First-principles data

With DFT (r2SCAN), we obtain for a (010)-oriented surface of orthorhombic Ru3GaAl2 intermetallic [Cmmm] (6.3 Å film) a work function of 4.81 eV.